At the DFT (r2SCAN) level, a randomly substituted solid solution of CuB0.75In0.25Se2 in No. 122 shows a mean nearest-neighbour In–Se distance of 2.55 Å and a mean nearest-neighbour B–Se distance of 2.11 Å.

According to DFT (r2SCAN), a randomly substituted solid solution of YTa0.65Nb0.35O4 in No. 15 has a mean nearest-neighbour Nb–O distance of 1.89 Å and a mean nearest-neighbour Ta–O distance of 1.90 Å.

At the DFT (r2SCAN) level, a randomly substituted solid solution of Hf2Ge0.5Ga0.5 in No. 140 shows a mean nearest-neighbour Hf–Ge distance of 2.84 Å, a mean nearest-neighbour Hf–Ga distance of 2.84 Å, an average first-neighbour Ge–Ge interatomic distance of 2.67 Å, a mean nearest-neighbour Ge–Ga distance of 2.63 Å and an average first-neighbour Ga–Ga interatomic distance of 2.60 Å.

At the DFT (r2SCAN) level, a randomly substituted solid solution of Mn0.143Mg1.857Si in No. 225 shows a mean nearest-neighbour Mg–Si distance of 2.74 Å and a mean nearest-neighbour Mn–Si distance of 2.67 Å.

According to DFT (r2SCAN), a randomly substituted solid solution of Rh0.508Ir0.492 in No. 225 has an average first-neighbour Ir–Ir interatomic distance of 2.70 Å, a mean nearest-neighbour Ir–Rh distance of 2.70 Å and an average first-neighbour Rh–Rh interatomic distance of 2.70 Å.

According to r²SCAN+U, a randomly substituted solid solution of Al0.5V1.5O3 in No. 15 has a mean nearest-neighbour V–O distance of 2.02 Å and a mean nearest-neighbour Al–O distance of 1.94 Å.

At the DFT (r2SCAN) level, a random alloy of Ca0.75Sr0.25SiO3 in P-1 shows a mean nearest-neighbour Ca–O distance of 2.46 Å and a mean nearest-neighbour Sr–O distance of 2.57 Å.

According to DFT (r2SCAN), a randomly substituted solid solution of Co2Mn0.75Ti0.25Sn in No. 225 has a mean nearest-neighbour Co–Mn distance of 2.59 Å and a mean nearest-neighbour Co–Ti distance of 2.58 Å.